crystal & space group & theory & low-frequency dielectric constant & experiment \\
\hline
orthorhombic KCuS & Pnma, No. 62 & r²SCAN & 5.9 & - \\
hexagonal lithium sulfate & P63/m, No. 176 & r2SCAN+rVV10 & 4.1 & - \\
Li2TlLuO4 & I-4m2 & r²SCAN & 46.5 & - \\
Rb6HgSe4 & P63mc & r2SCAN+rVV10 & 7.5 & - \\
RbOsReO8 & I-4 & r²SCAN & 4.4 & - \\
triclinic KNbWO6 & P1, No. 1 & r²SCAN & 54.0 & - \\
tetragonal LiBe2GaS4 & I-4, No. 82 & r²SCAN & 7.6 & - \\
monoclinic ScP3O8F2 & C2, No. 5 & r²SCAN & 3.9 & - \\
cubic LiTl2InF6 & Fm-3m, No. 225 & HSE & 28.8 & - \\
monoclinic lead metavanadate & C2/m, No. 12 & r²SCAN & 20.1 & - \\
trigonal TlAgCdSe2 & P3m1, No. 156 & r2SCAN+rVV10 & 21.5 & - \\
orthorhombic gallium(III) sulfide & Imm2, No. 44 & r2SCAN+rVV10 & 9.1 & Ga2S3 (γ, F-43m): static permittivity = 7.5 (298 K, infrared reflectivity) \\